[DFT (r2SCAN)] InAl5N6 (No. 156), -2% biaxial strain parallel to (0001): directional harmonic mean hole mass ⟨1/m_h*⟩⁻¹ = 0.794 m0, total energy per atom referenced to zero strain = 12.83 meV per atom, average in-plane stress (tensile positive) = -9.247 GPa
[DFT-PBEsol] YSc2AlN4 (No. 12), +1% biaxial strain parallel to (010) (remark: doubtful: the gap is so narrow that the bands may be inverted): directional harmonic mean hole mass ⟨1/m_h*⟩⁻¹ = 0.396 m0
[r2SCAN+D3(BJ)-ATM] C2N2O6S2 (No. 15), under 6 GPa (remark: doubtful): directional harmonic mean hole mass ⟨1/m_h*⟩⁻¹ = 4.658 m0
[DFT (r2SCAN)] C4H7I2NTe2 (Cc), +3.6% uniaxial strain along [001], other dimensions held: directional harmonic mean hole mass ⟨1/m_h*⟩⁻¹ = 2.961 m0, total energy per atom referenced to zero strain = 0.802 meV per atom, uniaxial stress σ (positive in tension) = 0.386 GPa
[DFT-PBEsol] Pb2CdO3 (No. 139): directional harmonic mean hole mass ⟨1/m_h*⟩⁻¹ = 0.451 m0
[DFT-PBEsol] K3BiAs6Se12 (P-3): directional harmonic mean hole mass ⟨1/m_h*⟩⁻¹ = 1.424 m0
[DFT (r2SCAN)] Mg4MnCd3S4Te4 (Cm), +1.5% uniaxial strain along [010]: directional harmonic mean hole mass ⟨1/m_h*⟩⁻¹ = 0.491 m0, max. atomic spin moment m_s = 4.419 μ_B, total energy per atom referenced to zero strain = 0.847 meV per atom, uniaxial stress σ (positive in tension) = 0.639 GPa
[r2SCAN+D4] NaBaLaBr6 (No. 143), +0.5% biaxial strain parallel to (0001) (remark: doubtful): directional harmonic mean hole mass ⟨1/m_h*⟩⁻¹ = 1.927 m0